{"compound": "α-cristobalite SiO2 (101) with silanol number α_OH = 4.9 nm⁻² (single silanols)", "system": "C atom (in C3H11HfO3Si; bonded to 3 H and Si; one of 3 alike) of the adsorbed product of the step Hf-O-H* + SiMe3(NMe2) → Hf-O-SiMe3* + HNMe2 (earlier: HfCl4 binds at O-H and loses Cl as HCl, then H2O replaces the grafted group's Cl with OH, releasing HCl (three times)), coverage 0.61 per nm²", "method": "PBEsol ΔSCF on r2SCAN+rVV10 geometries", "remark": "its lab check passed, but had no case like this; the product may have lower forms", "core-level C 1s binding energy (from the vacuum level of the adsorbate-free surface, calibrated to one measured line) [eV]": 289.71}